Calculated properties

With OFR2, we obtain for monoclinic ordered Ca2N2Se0.5S0.5 (C2, no. 5) (remark: doubtful: it includes the strain energy of another functional's geometry) an energy of mixing from Ca2N2S and Ca2N2Se in the C2/c structure of 2.437 meV/atom.